Task: estimate the r2SCAN+rVV10//rev-vdW-DF2 result for the reaction Mo(CH2CHCH2)Cp(CO)2* + O* → Mo(cyclo[CCHCHCHCH])(CH2CHCH2)(CO)2* + OH* on Mo(110) precovered with 9.1 O per nm² (periodic surface cell of 1.75 square nanometres) (remark: the same calculation in rev-vdW-DF2 missed its lab check on clean surfaces' barriers).
Answer: energy barrier measured from the isolated adsorbed reactants 1.88 eV